DFT results

Crystal & Symmetry & Method & Result \\
\hline
AIS (AgInS₂) & P3m1 & r2SCAN+rVV10 & electrons per atom (filled shells, Ag 4d) 9.8; band centre from the Fermi level (filled shells, Ag 4d) -3.65 eV; electrons per atom (filled shells, In 5s) 1.0; band centre from the Fermi level (filled shells, In 5s) -7.50 eV; electrons per atom (filled shells, In 5p) 1.5; electrons per atom (filled shells, S 3p) 4.7 \\
GaRhLa₂ & P2₁/m & DFT-r2SCAN & width of hyperbolic range 0.00 eV; mean interband ε2 from 800 to 2500 nm 48 \\
CuAlHfS4 & Imma & DFT-HSE06 & calculated least direct gap 1.08 eV; calculated band gap with spin-orbit coupling 1.08 eV; calculated least direct gap with spin-orbit coupling 1.08 eV \\
RuZnSr₂O₅ & Cmc2₁ & DFT-r2SCAN & mean Bader charge (Sr) 1.59 e; mean Bader charge (Zn) 1.24 e; mean Bader charge (Ru) 1.71 e; mean Bader charge (O) -1.23 e \\
Ca2Pd5Zn2Bi & P4/mbm & DFT-r2SCAN & absorption of a small sphere in water (400 to 700 nm) 19 μm²/μm³; absorption of a small sphere in water (700 to 1350 nm) 4.1 μm²/μm³ \\
CdYKCl₆ & P3̄1c & r2SCAN+rVV10 & mean Bader basin volume (K) 21.7 Å³; mean Bader basin volume (Y) 13.9 Å³; mean Bader basin volume (Cd) 15.8 Å³; mean Bader basin volume (Cl) 34.8 Å³ \\
InGeO₃ & C2/c & DFT-r2SCAN & volume 14 Å³ per atom \\
CoBaO₂Br & Cmcm & r2SCAN+U & distance to the next valence band of its spin 0.39 eV \\